Calculated properties

Dy2Ir3Al in #166, (0001) surface plane by r²SCAN => work function φ 3.07 eV
ZrTa2B6 in #191, (10-13) surface plane by r²SCAN => work function φ 4.32 eV